DFT results

## Bi3TeS6 (P21/m)
r2SCAN+rVV10 results
volume: 27 Å³/atom

## yttrium tritelluride (YTe3) (Cmcm)
r2SCAN+rVV10 results
exfoliation energy: 23.5 meV/Å²
exfoliation energy without the dispersion term: 5.89 meV/Å²